Simulation summary

When RbIn3Al4Se8 [No. 1] is calculated with r2SCAN+rVV10, the magnetization M is 0.00 μB per atom.

We ran DFT (r2SCAN) on Li3AsO4 [Pmn21] and found that its magnetization M is 0.00 μB per atom.

When PtZrIrS5 [No. 2] is calculated with r2SCAN+rVV10, the magnetization M is 0.00 μB per atom.

We ran DFT-PBEsol on L21 Fe2CrGa [No. 225] and found that its magnetization M is 0.25 μB per atom. In the lab, Fe2CrGa (Fm-3m) shows a saturation moment per atom of 0.65 μB (L2_1).

We ran r2SCAN+rVV10 on Ge2Se5 [No. 13] and found that its magnetization M is 0.00 μB per atom.

When Sr2Nb2O5 [No. 2] is calculated with DFT (r2SCAN), the magnetization M is 0.00 μB per atom.

We ran DFT (r2SCAN) on Ag2HfGeO5 [No. 60] and found that its magnetization M is 0.00 μB per atom.

When Sr3ZrO5 [Pmc21] is calculated with DFT (r2SCAN), the magnetization M is 0.00 μB per atom.

When Hf3O4H4 [No. 139] is calculated with DFT (r2SCAN), the magnetization M is 0.00 μB per atom.

When Y2MnCoSn2 [P21/m] is calculated with DFT (r2SCAN), the magnetization M is 0.00 μB per atom.

When PtMoO5 [Cmcm] is calculated with r2SCAN+rVV10, the magnetization M is 0.00 μB per atom.

We ran DFT (r2SCAN) on ZrTa3Mn4 [No. 229] and found that its magnetization M is 0.00 μB per atom.

We ran DFT (r2SCAN) on TiBN2 [No. 29] and found that its magnetization M is 0.00 μB per atom.

When SrGa2Sn3 [No. 31] is calculated with DFT (r2SCAN), the magnetization M is 0.00 μB per atom.

When VSiF7 [P-1] is calculated with r2SCAN+U+rVV10, the magnetization M is 0.00 μB per atom.

When Cr8GaGe3C4 [No. 25] is calculated with DFT (r2SCAN), the magnetization M is 0.07 μB per atom.

We ran r2SCAN+rVV10 on Sc2Te2S [No. 2] and found that its magnetization M is 0.00 μB per atom.

When CaAuSb [No. 216] is calculated with r2SCAN+rVV10, the magnetization M is 0.00 μB per atom.

When Al2TaO5 [No. 143] is calculated with DFT (r2SCAN), the magnetization M is 0.00 μB per atom.

We ran DFT (r2SCAN) on HfCoRhSn [F-43m] and found that its magnetization M is 0.50 μB per atom.

We ran r2SCAN+rVV10 on ZrWO5 [No. 14] and found that its magnetization M is 0.00 μB per atom.

We ran r2SCAN+rVV10 on CuSeS3 [No. 4] and found that its magnetization M is 0.00 μB per atom.

When Ca2Y2O5 [No. 164] is calculated with DFT (r2SCAN), the magnetization M is 0.00 μB per atom.

When BC3N [No. 156] is calculated with DFT (r2SCAN), the magnetization M is 0.01 μB per atom.